Simulation summary

α-phase AlF$_{3}$(11$\bar{2}$0), ligand transfer F* + Si(CH3)4 → CH3* + SiF(CH3)3, which hands CH3 to a top Al atom (originally bonded to 5 F), 1.39 nm² slab cell by HSE06-D3(BJ)//r²SCAN+rVV10 (remark: r2SCAN+rVV10 missed its lab check on barriers; a more strongly bound state lies off this path) => effective barrier including desorption, defined as the largest rise from any state to a later state 1.17 eV
inward diffusion of H at the ferromagnetic Co(0001) surface, the most weakly bound atom of an adsorbed layer of 14.7 H atoms/nm² (7 per cell), with the others left on the surface, from its most stable site on the surface to that up to 2.15 Å deep by BEEF-vdW on rescaled rev-vdW-DF2 geometries (remark: not checked against measurements; the saddle leads to a state with another adatom moved) => ZPE-uncorrected overall barrier 0.75 eV
hydroxylated α-Al$_{2}$O$_{3}$(0001) slab bearing 15.3 bridge-bonded OH per nm², etch step *Al + *OH + HF(g) + H2O(g) → *Al-F + H2O(g) + H2O(g) (HF turning OH into H2O, with H2O as the proton's relay), 1.37 nm² slab cell by RPBE//r²SCAN+rVV10 (remark: not checked against measurements; a better way to the gas may need less; a lower path may exist; a surface atom is also pulled from its site) => effective barrier including desorption, defined as the largest rise from any state to a later state 1.86 eV
O out-diffusion at the Mo/Si-terminated tetragonal MoSi$_{2}$(110) surface, initial state: most stable site 2.15–4.3 Å deep, final state: most stable subsurface site down to 2.15 Å, moving atom: the most weakly adsorbed of 3 O per cell (5.6 nm⁻²), others remain adsorbed by r²SCAN+rVV10 on rescaled rev-vdW-DF2 geometries (remark: not checked against measurements) => ZPE-uncorrected overall barrier 0.82 eV
inward diffusion of F at the W(110) surface, the most weakly bound atom of an adsorbed layer of 10.5 F atoms/nm² (6 per cell), with the others left on the surface, from its most stable site on the surface to that up to 2.15 Å deep by RPBE on rescaled rev-vdW-DF2 geometries (remark: not checked against measurements; the saddle leads to a state with another adatom moved) => ZPE-uncorrected overall barrier 5.30 eV
outward O diffusion at Ru(0001), initial state: most stable site 2.15–4.3 Å deep, final state: most stable subsurface site down to 2.15 Å, moving atom: the most weakly adsorbed of 9 O per cell (15.7 nm⁻²), others remain adsorbed by r²SCAN+rVV10 on rescaled rev-vdW-DF2 geometries (remark: not checked against measurements) => ZPE-uncorrected overall barrier 1.31 eV
α-cristobalite SiO$_{2}$(101) slab terminated with Cl at an areal density of 4.9 nm⁻², etch step (*O)3SiCl + HF(g) + HF(g) → (*O)2SiClF + *OH + HF(g) (HF breaking the Si-O back bond, with a second HF as the proton's relay), A$_{cell}$ = 1.63 nm² by rev-vdW-DF2//r²SCAN+rVV10 (remark: r2SCAN+rVV10 missed its lab check on barriers; a better way to the gas may need less) => overall reaction barrier, taken as the greatest climb from any state to a later one on the energy profile including desorption 1.18 eV
Cl/Si(100)-(2×1) with Cl-Si-Si-Cl dimers, etch step (*O)2(*SiCl)SiCl → the surface without it + SiCl2(g) (SiCl2 leaving, with its neighbour's Cl; O inserted in two of its back bonds), A$_{cell}$ = 1.18 nm² by RPBE//r²SCAN+rVV10 (remark: r2SCAN+rVV10 missed its lab check on barriers; a spin crossing wasn't calculated; for the first to leave a perfect terrace; other bonds change too; the saddle covers only part of the step) => overall reaction barrier, taken as the greatest climb from any state to a later one on the energy profile including desorption 2.79 eV
β-Si3N4(0001) with 6.0 NH2 and 6.0 NH per nm², reaction N-H* + N-SiH2Cl* → (N)2SiH2* + HCl (later ligand exchange; following N-H* + SiH2Cl2 → N-SiH2Cl* + HCl; the grafted Si is bonded to one NH of the surface), 1.50 nm² cell by HSE06-D3(BJ)//r²SCAN+rVV10 (remark: r2SCAN+rVV10 missed its lab check on barriers; may be largely strain; other bonds change too; the path ends above the lowest product, and the step's own rise may be far lower) => energetic span of the reaction path, desorption included (largest rise from any state to a later one) 1.93 eV